{"compound": "potassium gold selenide KAuSe", "space_group": "Cmcm, orthorhombic", "system": "Mg(Au), 1 in 8", "method": "HSE06 hybrid DFT", "remark": "doubtful: it includes the strain energy of another functional's geometry", "substitution energy [eV]": 0.43}